Y3Ir2NiAl3 (space group P-62m, no. 189), (10-10) face, 6.0 Å film by PBEsol+DMFT -> largest screened d-shell local moment in the paramagnetic phase 0.051 μB, largest instantaneous d-shell magnetic moment 0.978 μB, quasiparticle mass enhancement factor m*/m_b 1.029